Simulation summary

Compound	Case	Functional	Remark	Binding energy per atom relative to isolated adatoms (positive = bound) [eV]	ΔE for detaching one adatom to infinite separation on the surface [eV]
Au_5 on Si(111) terminated with 1 ML CH₃, counted as one CH₃ per top Si atom	lowest form found, unreacted with the surface	r2SCAN+rVV10	this method missed its lab check; may include a change of the surface itself; a larger cell may hold a lower, longer shape	1.66	2.00